Simulation summary

compound  case  functional  remark  result
Al(CH3)* + H* → Al* + CH4* on the Ru(0001) surface  -  rev-vdW-DF2  this method puts whole depositions too far uphill  ΔrE for separately adsorbed species 0.71 eV
Mo (110), bare  reaction MoO2Cl2 → MoO2Cl* + Cl* at a full inhibitor layer of isopropanol (bound by iPrOH → C3H7O* + ½ H2; 3.9 per nm²), simulation cell cross-section 1.54 nm²  optB88-vdW//r²SCAN+rVV10  not checked against measurements; the inhibitors move aside, over an unknown barrier  reaction energy from the separated reactants to the adsorbed products -3.85 eV
the reaction Al(CH2CHCH2)(CH3)* → Al(CH2CHCH2)* + CH3* on Al/Rh-terminated RhAl(110)  -  r²SCAN+rVV10//rev-vdW-DF2  this method puts whole depositions too far uphill  ΔrE for separately adsorbed species 0.44 eV
reaction of adsorbed WCl5 with adsorbed BH2 to form adsorbed WCl4 and BH2Cl on W(110)  -  rev-vdW-DF2  this method puts whole depositions too far uphill  ΔrE for separately adsorbed species -0.05 eV
bare TiN(100)  reaction Ru(tmm)(CO)3 → Ru(tmm)(CO)2* + CO* (Ru(tmm)(CO)3 = tricarbonyl(trimethylenemethane)ruthenium) at a full inhibitor layer of trimethoxy(propyl)silane (bound by Si(nPr)(OMe)3 → SiC5H13O2* + CH3O*; 1.7 per nm²), 1.78 nm² cell  r²SCAN+rVV10  not checked against measurements  reaction energy from the separated reactants to the adsorbed products 0.22 eV
Mo(NH)Cl3* dissociation to MoCl3* + NH* on β-Mo2N(001) (Mo/N termination)  -  optB88-vdW//rev-vdW-DF2  this method puts whole depositions too far uphill; the program warned about an electronic state  ΔrE for separately adsorbed species 0.36 eV
organosilica glass (SiCOH) with equimolar CH3 and Si (model composition Si22C22O33H66)  reaction Si-O + NH3 → Si-NH2 + H-O of one molecule with one Si-O bond, lowest value found among bonds of this type  rev-vdW-DF2 on r²SCAN+rVV10 geometries  the same calculation in r2SCAN+rVV10 missed its lab check on reaction energies; the glass is a bond-switching model  reaction energy ΔE referenced to the isolated molecule and the bare glass, negative if favorable -0.13 eV
C6H6* → c-[CCHCHCHCHCH]* + H* step on the Rh(211) slab  -  r²SCAN+rVV10//rev-vdW-DF2  not checked against measurements; the slab's lower magnetic state isn't used  ΔrE for separately adsorbed species 0.06 eV
reaction Al(iPr-amd)Cl2* → AlCl2* + iPr-amd* on Al-terminated θ-CuAl2(001)  iPr-amd: N,N'-diisopropylacetamidinate  rev-vdW-DF2  this method puts whole depositions too far uphill  ΔrE for separately adsorbed species -0.09 eV
Si(001)-(2×1) with no spectator adsorbates around the reaction site  reaction C3H7* → H* + C3H6(g) (β-hydride elimination; the group's β H atom goes to the Si atom that bore the alkyl) at the two atoms of one dimer (Si-C3H7 and Si-H), periodic surface cell, 2.36 nm²  HSE06-D3(BJ)//r²SCAN+rVV10  not checked against measurements  reaction energy including product desorption 1.77 eV
α-cristobalite SiO2(101) with single silanols (one OH per surface Si) at 4.9 per nm²  reaction O-Hf(NEtMe)3* + NH3 → O-Hf(NH2)(NEtMe)2* + HNEtMe (co-reactant's ligand exchange; following O-H* + Hf(NEtMe)4 → O-Hf(NEtMe)3* + HNEtMe; the grafted Hf is bonded to one O and one OH of the surface), periodic surface cell, 1.63 nm²  r²SCAN+rVV10  not checked against measurements; other bonds change too  reaction energy from separated reactants to separated products -1.73 eV; reaction energy ΔE, separated reactants → adsorbed products (before desorption) -0.63 eV
reaction Ta(NH2)* → Ta* + NH2* on N-terminated ε-TaN(10-11)  -  RPBE//rev-vdW-DF2  this method puts whole depositions too far uphill  ΔrE for separately adsorbed species 0.25 eV
Langmuir–Hinshelwood step HI* + O* → OH* + I* on Si-terminated CoSi2(111)  -  RPBE//rev-vdW-DF2  not checked against measurements  ΔrE for separately adsorbed species -1.56 eV
Al(N(CH3)2)2Cl* → Al(N(CH3)2)Cl* + N(CH3)2* on the Al-terminated γ-TiAl(110) surface  -  rev-vdW-DF2  this method puts whole depositions too far uphill  ΔrE for separately adsorbed species 0.13 eV
bare Cu(111)  reaction aniline → NHPh* + H* (by N-H scission), 0.88 nm² cell  rev-vdW-DF2//r²SCAN+rVV10  not checked against measurements  annealed-surface reaction energy, separated reactants to adsorbed products -0.26 eV
amorphous Al2O3 with 7.2 OH/nm²  reaction WF6 → WF5* + F* at a full inhibitor layer of acetic acid (bound by AcOH + OH* → C2H3O2* + H2O; 5.4 per nm²), less one molecule per cell,, simulation cell cross-section 1.11 nm²  r²SCAN+rVV10  not checked against measurements; a product has no bond to the surface, and might desorb; a surface atom is drawn up, over an unknown barrier; one patch of a glass that a learned potential made; the reference layer relaxed to a lower form; the slab has a lower form  reaction energy from the separated reactants to the adsorbed products -0.19 eV
amorphous HfO2  reaction Hf-O + CH3OH → Hf-OCH3 + H-O of one molecule with one Hf-O bond, at one 2.17 Å bond picked as typical, with the attacked Hf bonded to 7 O, and the leaving O to 4 Hf at angles of 101°, 106° and 130° to the bond  r²SCAN on r²SCAN+rVV10 geometries  the same calculation in r2SCAN+rVV10 missed its lab check on reaction energies; a learned potential made the glass; other bonds change too; the search is unsure in glasses with a metal; the attacked bond doesn't fully break  reaction energy ΔE referenced to the isolated molecule and the bare glass, negative if favorable 3.39 eV
clean strained Si(001)-(2×1), ε∥ = −3.0%  reaction Sn (adatom) + Si (top layer) → Sn (top layer) + Si (adatom) (an adatom's exchange into the top layer), periodic surface cell, 2.22 nm²  rev-vdW-DF2//r²SCAN+rVV10  not checked against measurements  reaction energy ΔE 0.59 eV; reaction energy to the product, at the best site found 0.29 eV
the reaction NHNH* → NHN* + H* on Ir(211)  -  r²SCAN+rVV10//rev-vdW-DF2  not checked against measurements  ΔrE for separately adsorbed species -0.17 eV
dissociation of adsorbed CH3C(N)N into adsorbed CH3CN and N on the Al/Co-terminated CoAl(110) surface  -  rev-vdW-DF2  not checked against measurements  ΔrE for separately adsorbed species -0.44 eV
PSG with a cation fraction P/(P + Si) of 1/9 (model Si32P4O74)  reaction P=O + HF → P(F)-OH of one molecule with one P=O bond, at one 1.45 Å bond picked for a low product, with the attacked P bonded to 4 O, and the double bond's O to 1 P  rev-vdW-DF2 on r²SCAN+rVV10 geometries  the same calculation in r2SCAN+rVV10 missed its lab check on reaction energies; the glass is a bond-switching model  reaction energy ΔE referenced to the isolated molecule and the bare glass, negative if favorable -0.32 eV
amorphous Si36O75H6 cell representing SiO2 with one OH per six silicon atoms  reaction Si-OH + HCl → Si-Cl + H2O of one molecule with one Si-OH bond, reaction at Si in 4-fold O coordination, cleaving a representative 1.62 Å bond to O that links 1 H and 1 Si at an angle of 115°  r²SCAN on r²SCAN+rVV10 geometries  the same calculation in r2SCAN+rVV10 missed its lab check on reaction energies; the glass is a bond-switching model  reaction energy E_rxn (w.r.t. the isolated molecule and bare glass, by-product outgassed, negative if downhill) 0.39 eV
the reaction Ti(CH3)* → Ti(CH2)* + H* on Si-terminated C49-TiSi2(021) (axes a < c < b)  -  rev-vdW-DF2  this method puts whole depositions too far uphill  ΔrE for separately adsorbed species 0.10 eV